| formula | space group | lab value | functional | remark | ΔE_f [eV per atom] |
|---|---|---|---|---|---|
| MoAlN2 | #164 | - | DFT (PBE) | - | -0.7 |
| Fe4NdSb12 | #204 | - | DFT (PBE) | - | -0.2 |
| cubic titanium dioxide | #225 | TiO2 (rutile, P42/mnm): formation enthalpy = -218 kcal/mol (298 K) | r2SCAN meta-GGA | - | -3.1 |
| FeLa2SiO6 | #123 | - | DFT (PBEsol) | - | -2.8 |
| NbHfSrBaO6 | #216 | - | DFT (PBE) | doubtful: it includes the strain energy of another functional's geometry | -3.1 |
| ZnMn11O16 | #5 | - | PBE+U | - | -2.0 |
| half-Heusler SnNiTh | - | - | SevenNet-l3i5 (machine-learned potential) | - | -0.7 |
| spinel tricobalt tetrasulfide | - | formation enthalpy = -347.5 kJ/mol (linnaeite, 298 K) | DFT (PBE) | - | -0.4 |